crystal & space group & system & theory & remark & result \\
\hline
full-Heusler Ni2HfSn & - & r²SCAN geometry & r2SCAN meta-GGA & - & average Fermi velocity 4.77 ×10⁵ m/s \\
dissociation of adsorbed C2H5 into adsorbed CH3CH and H on the Co/Si-terminated CoSi(100) surface & - & - & harmonic transition-state theory on optB88-vdW//rev-vdW-DF2 & the same calculation in rev-vdW-DF2 missed its lab check on barriers & lg(k_fwd/s⁻¹) at 200 °C 8.6; lg(k_fwd/s⁻¹) at 300 °C 9.4; lg(k_fwd/s⁻¹) at 400 °C 9.9; base-10 logarithm of the per-site reverse rate constant in s⁻¹ at 300 °C and unit coverages 12.3 \\
gaseous ZrCp(NMe2)2 & - & name: (cyclopentadienyl)bis(dimethylamido)zirconium & ωB97M-V//ωB97X-D3(BJ) & - & energy change of the cation on relaxation from the neutral geometry -0.21 eV \\
polar o-Hf0.5Zr0.5O2 with 3.12% of the cations replaced by Si & - & mechanically free, single SQS configuration Zr16Hf15SiO64, uniform polarization flip, spacer layers turn polar and polar layers turn into spacers & r2SCAN meta-GGA & not checked against measurements & E_reversed − E_initial (dopants fixed in place) 1.0 meV per formula unit; spontaneous polarisation along c, taken as half the switched charge 48.0 μC/cm² \\
gas-phase dissociation RhCp(CO)(N2) → Rh(CO)(N2) + Cp & - & - & r2SCAN-D4//ωB97X-D3(BJ) & not checked against measurements & energy required to break the bond at T = 0 K 3.35 eV \\
interstitial molecular H2 in amorphous indium zinc oxide (In:Zn = 5:1) & - & E_F = E_C, H2 gas reference & HSE06 hybrid DFT & a learned potential made the glass; not checked against measurements & standard deviation σ of the defect formation energy over sites neighbouring voids for intact H2 in the 0 charge state 0.13 eV \\
SF6 on the 2×1 reconstructed Si(100) surface terminated by one H per dimer atom & - & coverage 0.85 per nm², reacted: split into SF4 (unbound) and 2 × F (on Si), 2 S-F bonds opened & rev-vdW-DF2//r2SCAN+rVV10 & not checked against measurements; other products may be lower & adsorption energy of the reacted state relative to the gas-phase molecule (negative if exothermic) -3.90 eV \\
gaseous CoF(CO)3⁺ & - & cation of: tricarbonylfluorocobalt & ωB97M-V//ωB97X-D3(BJ) & a ground state's spin is unsure & ground-state multiplicity 4 \\
Ca-Pd compound CaPd5 & #191 & - & r2SCAN + Boltzmann transport & this method missed its lab check & ρ_a(373 K), phonon-limited 27.8 μΩ cm; c-axis phonon-limited resistivity at 373 K 20.7 μΩ cm; directionally averaged electron-phonon resistivity at 373 K 25.0 μΩ cm \\
gas-phase reaction MoCp2Cl2 → MoCp2Cl + Cl & - & - & rev-vdW-DF2//PBE0-D3(BJ) & not checked against measurements & ΔH_298K of reaction 300.2 kJ mol⁻¹ \\
NH3 on H-terminated Ge(111), all top-layer Ge dangling bonds capped by H & - & molecular adsorption, coverage 0.80 nm⁻² & RPBE-D3//r2SCAN+rVV10 & not checked against measurements & binding energy to the surface (negative if bound) -0.12 eV \\
α-GaN & - & Mo_i, optimal growth conditions for doping, Mo at -0.16 eV on a chemical-potential scale where the pure element is 0 & r2SCAN with HSE06 band edges & a lower state may be missing; not checked against measurements & formation energy in the +2 charge state with the Fermi level at the valence band maximum 4.26 eV; formation energy in the +1 charge state with the Fermi level at the valence band maximum 6.71 eV; defect formation energy E^f for a mid-gap Fermi level 7.47 eV \\